- Cr2ZnN (Cmcm): MACE-MPA-0 (machine-learned potential) volume 11.1 Å³ per atom
- Hf2ZrTiIr8Zn4 (Imm2): r²SCAN volume 15.2 Å³ per atom
- Ru3RhAl8 (Immm): r²SCAN volume 13.8 Å³ per atom
- SrCaGe2N2 (P21/m): r²SCAN volume 17.3 Å³ per atom